First-principles data

crystal, space group, case, method, result
Hf₃O₃N₂, Cmcm, -, r2SCAN meta-GGA, mean atomic volume 13.9 Å³ per atom
Ta₇Hf₂KC₉, P4/mmm, -, r2SCAN meta-GGA, ρ 12.13 g/cm^3; energy above the convex hull of competing phases 116 meV atom⁻¹; cohesion energy 7.89 eV/atom; N(EF) 0.30 per eV per atom
GaZn₄Ir₈Si₃, P4/mmm, -, r2SCAN meta-GGA, magnetization M 0.00 μB per atom
Cd₃HgTeS₃, Cm, "neutral Te monovacancy, Te-rich", r2SCAN+rVV10, defect formation enthalpy ΔHf 1.95 eV
Cs₂N₃Br, I4/mmm, -, r2SCAN+rVV10, shear modulus 8 GPa; modulus of elasticity 21 GPa
Fe₂YO₅, P2₁/c, -, r2SCAN+U, ρ 5.18 g/cm^3
Tc₂Ti₂O₁₁, R3̄m, -, HSE06 hybrid DFT, calculated Eg (direct) 3.21 eV; calculated band gap with SOC 3.21 eV
PdPt2RhSe4I2F2, Pm, -, rev-vdW-DF2, ρ 7.48 g/cm^3; energy above the convex hull of competing phases 85 meV atom⁻¹; N(EF) 0.23 per eV per atom
In₁₃Hg₆MgCu₁₄BS₃₅, P1, -, r2SCANh, ρ 5.24 g/cm^3; energy above the convex hull of competing phases 26 meV atom⁻¹
Lu3YO6, Ia-3, carriers: electrons, "HSE06 with spin-orbit coupling where it matters, at 300 K", conduction-band DOS effective mass from HSE06 0.45 m0
ScFeSi₂O₇, C2, element: Li, r2SCAN+U, average binding energy per Li atom in the voids 2.03 eV; average open-circuit voltage (OCV) for Li insertion 2.03 V; volumetric swelling on lithium uptake 6.3 %; inserted Li per f.u. 1; energy above competing phases after full Li insertion 67 meV atom⁻¹
Zr₅ThC₃N₃, P2₁/m, -, r2SCAN meta-GGA, ρ 7.87 g/cm^3; cohesion energy 7.39 eV/atom; N(EF) 0.262 per eV per atom
Ca2CO4, Pnma, -, HSE06 hybrid DFT, calculated Eg (direct) 7.17 eV
CuLaSrSe₃, Pnma, -, r2SCAN meta-GGA, ρ 5.77 g/cm^3; energy above the convex hull of competing phases -14 meV atom⁻¹; cohesion energy 4.70 eV/atom
AgCu3O4, Cmmm, (310) surface, r2SCAN meta-GGA, surface energy σ 0.81 J/m2
MoGeSb, P4/nmm, -, DFT (PBEsol), magnetization M 0.00 μB per atom
TiPd3Cu2, P-3m1, -, r2SCAN meta-GGA, mean atomic volume 13.8 Å³ per atom
SnAlNaP₂, Pnma, -, HSE06 hybrid DFT, calculated Eg (direct) 1.73 eV
Fe₆MnB₂, Immm, -, r2SCAN meta-GGA, ρ 7.32 g/cm^3; energy above the convex hull of competing phases 148 meV atom⁻¹; cohesion energy 4.88 eV/atom; N(EF) 0.51 per eV per atom
PtSrO₃, Pnma, -, r2SCAN+rVV10, ρ 8.03 g/cm^3; energy above the convex hull of competing phases 29 meV atom⁻¹; cohesion energy 5.07 eV/atom
CoSr₂N₂, I4/mmm, -, r2SCAN meta-GGA, mean atomic volume 18.6 Å³ per atom
ZrTmKSe₄, P2₁/c, -, r2SCAN+rVV10, formation energy E_f of the most favorable swap defect between two different elements -0.01 eV
(113) Ti₂Ge₃Si surface, Pmma, -, r2SCAN meta-GGA, work function Φ 4.48 eV
MoZr₅N₆, C2/m, -, r2SCAN meta-GGA, bulk modulus 270 GPa
iron palladium (FePd), P2/m, -, r2SCAN meta-GGA, formation enthalpy -0.07 eV/atom
LuCsTe₂, P6₃/mmc, -, r2SCAN+rVV10, formation enthalpy -1.58 eV/atom
NiMgY₂O₆, P2₁/c, -, r2SCAN+U, ρ 5.56 g/cm^3; energy above the convex hull of competing phases 13 meV atom⁻¹
As₈SeS₅, P1, -, r2SCAN+rVV10, bulk modulus 11 GPa
Sc4CO3, C2/m, -, r2SCAN meta-GGA, formation enthalpy -2.71 eV/atom
La₂₃MoO₄₈, Pm, -, r2SCAN meta-GGA, ρ 6.08 g/cm^3; energy above the convex hull of competing phases 56 meV atom⁻¹; cohesion energy 6.32 eV/atom
(110) AlVNb₂ surface, Fm3̄m, -, r2SCAN+rVV10, work function Φ 4.47 eV
CdIn3GeN5, P2221, -, r2SCAN meta-GGA, bulk modulus 148 GPa